DFT results

| Formula | Symmetry | Functional | Result |
|---|---|---|---|
| KMnBi | P4/nmm | r²SCAN+rVV10 | ab-plane hole mass 0.45 m₀ |
| Mg6In2Al | P-62m | r²SCAN | intraband plasma frequency 6.24 eV; rms band velocity at the Fermi level 9.69 ×10⁵ m/s; product of electrical resistivity ρ and carrier mean free path λ 13.3 ×10⁻¹⁶ Ω m²; lowest plasma frequency ωp 5.65 eV; maximum plasma energy ħω_p 7.27 eV; product of resistivity and electron mean free path along the most favourable axis 10.2 ×10⁻¹⁶ Ω m² |